Simulation summary

Crystal  Space group  System  Method  Remark  Surface formation energy [J m-2]
Zr6InC  R-3  (11-20) surface, 12.8 Å film  DFT (PBEsol)  -  1.8
orthorhombic HgZn₂O₃  Fdd2, #43  (010) surface, film thickness 10.2 Å  BEEF-vdW  doubtful: it includes the strain energy of another functional's geometry  0.7
rhombohedral Cu₃Al₂  R3̄m, #166  (101̄1) surface, film thickness 9.3 Å  DFT (r2SCAN)  -  1.4
anti-CdCl2-type Cs₂O  -  (112̄0) surface, film thickness 10.3 Å  DFT (PBEsol)  -  0.2
monoclinic Ti₂Te₃  C2/m, #12  (010) surface, film thickness 7.5 Å  r²SCAN+SOC  doubtful: it includes the strain energy of another functional's geometry  0.7
hexagonal Mg₃Y₃AuCu₂  P6̄2m, #189  (101̄0) surface, film thickness 6.4 Å  hybrid DFT (HSE06)  doubtful: it includes the strain energy of another functional's geometry  1.2
monoclinic SnGe₃Se₃Te  Cm, #8  (010) surface, film thickness 4.1 Å  DFT (r2SCAN)  -  0.2
tetragonal Hf₂Sn  I4/mmm, #139  (001) surface, film thickness 9.6 Å  mBEEF  -  2.6
CaZnSi  P63/mmc  (11-20) surface, 8.4 Å film  DFT (r2SCAN)  -  1.2
rhombohedral RhPt₃Sb₈  R3̄, #148  (0001) surface, film thickness 11.1 Å  DFT (r2SCAN)  -  1.1
Ti2Rh  I4/mmm  (001) surface, 4.8 Å film  PET-OMat-S (machine-learned potential)  -  2.3
rhombohedral YAlCO  R3̄m, #166  (112̄0) surface, film thickness 5.2 Å  r²SCAN+D3(BJ)-ATM  -  2.2